KAgGeCl<sub>6</sub> (F-43m) / DFT-PBEsol / mean electron effective mass 0.52 electron masses
BaCaBi<sub>2</sub>O<sub>4</sub>I<sub>2</sub> (Amm2) / MS1 / mean electron effective mass 0.59 electron masses
Ba<sub>3</sub>HfSn<sub>2</sub>O<sub>9</sub> (P-3m1) / LDA+U / mean electron effective mass 0.31 electron masses
LiSbTe<sub>2</sub> (R-3m) / DFT-PBEsol / mean electron effective mass 0.15 electron masses
CdHgZn<sub>4</sub>Te<sub>6</sub> (P3m1) / DFT-r2SCAN / mean electron effective mass 0.09 electron masses
KRbLaYS4 (P2/m) / r2SCAN+rVV10 (remark: doubtful) / mean electron effective mass 0.60 electron masses
MgAg<sub>2</sub>SiTe<sub>4</sub> (I-42m) / EV93 / mean electron effective mass 0.16 electron masses
SrCaMgAsP (Cmc21) / DFT-PBEsol / mean electron effective mass 0.32 electron masses